Computed values

Formula & Symmetry & Case & Theory & Remark & Result \\
\hline
Cs$_2$Te$_3$(100) surface & Immm, no. 71 & 4.4 Å film & LAK & - & electron affinity 2.31 eV \\
WSi$_2$C$_3$(100) surface & Imm2, no. 44 & 7.6 Å film & optB88-vdW & - & density of states within about 0.2 eV of the Fermi level 0.283 states/eV per atom \\
CaRhGe$_3$ & I4mm, no. 107 & Mg at the Ca position, 1 in 5 & PET-OMAD-S (machine-learned potential) & - & substitution energy 1.97 eV \\
FeSc$_2$SiGe & Imm2, no. 44 & - & r2SCAN+rVV10 & - & density of states within about 0.4 eV of the Fermi level 0.613 states/eV per atom \\
BaSrCaFeO6 & F-43m & Sc substituting for Ca, 1 in 4 & DFT-PBEsol & - & density of states within about 0.4 eV of the Fermi level 0.471 states/eV per atom; spin polarisation near the Fermi level -28.41 %; net spin moment of the cell 15 μB; largest spin moment on one atom 2.187 μB \\
La3Rh2C2N3 & I4/mmm & O substituting for C, 1 in 10 & SOGGA & - & density of states within about 0.4 eV of the Fermi level 0.286 states/eV per atom \\
Pb$_3$Se$_2$Te & P2/m, no. 10 & neutral vacant Se site (site 3 of 3), 24-atom cell & HSEsol & - & calculated widest gap near the Fermi level 0.518 eV; calculated gap between filled and empty levels 0.000 eV \\
W$_4$Ir$_3$RhNi$_{16}$ & P$\bar{4}$3m, no. 215 & - & DFT-PBEsol & - & volume 11.5 Å³ per atom \\
Pt$_3$Ag$_4$ & R3, no. 146 & Mg at the Ag position (site 1 of 2), 1 in 16 & r2SCAN+SOC & - & density of states within about 0.4 eV of the Fermi level 0.544 states/eV per atom \\
LiYPo$_2$ & R$\bar{3}$m, no. 166 & neutral vacant Y site, 28-atom cell, from the pure elements & SCAN & doubtful: it includes the strain energy of another functional's geometry & formation energy 5.39 eV \\
PtTa$_2$S$_4$Se$_2$ & - & Cl at the Se position in a sheet, 1 in 10 & DFT-r2SCAN & - & density of states within about 0.4 eV of the Fermi level 0.125 states/eV per atom \\
ordered Mo$_{0.5}$W$_{0.5}$Cl$_3$Br & Imm2, no. 44 & - & rVV10 & - & energy of mixing from WCl3Br and MoCl3Br in the Immm structure -4.615 meV/atom \\
Zn$_7$Al & C2/m, no. 12 & neutral vacant Zn site (next to 4 Al and 8 Zn), 32-atom cell, Al-rich & DFT-HSE06 & doubtful: it includes the strain energy of another functional's geometry & formation energy 0.26 eV \\
CaMnF$_6$ & P312, no. 149 & - & DFT-HSE06 & - & calculated widest gap near the Fermi level 5.536 eV; calculated gap between filled and empty levels 5.536 eV; largest spin moment on one atom 2.652 μB \\
K$_2$BF$_6$ & Cm, no. 8 & - & DFT-r2SCAN & doubtful & lattice constant a 9.851 Å; lattice constant c 5.046 Å \\
HfPtAl & P$\bar{6}$2m, no. 189 & Pd at the Pt position (next to 3 Al and 6 Hf), 1 in 9 & DFT-r2SCAN & - & density of states within about 0.4 eV of the Fermi level 0.309 states/eV per atom \\